Computed values

B2PS (P-3m1) by HSE06 -> volume 13.8 Å³/atom
Ti<sub>3</sub>PO<sub>2</sub> (Cmcm) by GGA-PBE -> volume 11.8 Å³/atom